Simulation summary

CdInAlO4 in R3m by MACE-MPA-0 (machine-learned potential) → C44 30.21 GPa, Poisson's ratio ν<sub>H</sub> in the Hill approximation 0.366, polycrystalline P-wave velocity 5.796 km s⁻¹, S-wave velocity of the polycrystalline material 2.661 km s⁻¹, Debye temperature from elastic wave velocities 382.8 K
Pd4SiGe3 in P21/m by PET-OMat-S (machine-learned potential) → volume 16.2 Å3/atom
Ge3H, sheet, with Br for the outermost H by r²SCAN → valence band maximum below the vacuum level 5.64 eV
CaCuP in P6<sub>3</sub>/mmc, #194 by RPBE (remark: doubtful) → average DOS within approximately ±0.4 eV of the Fermi level 0.127 states/eV per atom